According to r²SCAN+rVV10, a nonpolar o-phase (Pbcn) Hf0.5Zr0.5O2 (010) film with 6 layers of metal ions and vacuum on both sides (indexing cell: 4.9 × 5.7 × 5.2 Å, cation order: alternating Hf/Zr planes, H2O coverage: 1 per 26 Å² cell on each face) (remark: not checked against measurements; it may have no barrier to the lower form; sensitive to the arrangement of H; only metastable; the k-mesh can miss a band edge) has an electron affinity χ on the side with the higher vacuum level of 2.53 eV and an E_EA on the low-vacuum-level side of the slab of 2.00 eV. According to r²SCAN+rVV10, a substrate-free ZrO2 film with a thickness of 12 cation layers, cut parallel to the (011) plane of the polar Pca21 crystal (polar c axis, bare surfaces) (remark: not checked against measurements; it may have no barrier to the lower form; only metastable; the k-mesh can miss a band edge) has an E_ea relative to the bulk conduction-band edge (positively polarised face) of 0.93 eV and an E_ea relative to the bulk conduction-band edge (negatively polarised face) of 3.25 eV. At the r²SCAN+rVV10 level, a free-standing (100) film of 8 cation layers cut from tetragonal (P42/nmc) HfO2 (indexed on a 3.6 × 3.6 × 5.2 Å cell, with 4 H2O taken up on each face per 37 Å² cell) (remark: not checked against measurements; it may have no barrier to the lower form; some molecules are loosely bound and turn easily; sensitive to the arrangement of H; only metastable; the k-mesh can miss a band edge) shows an E_EA on the low-vacuum-level side of the slab of 2.22 eV.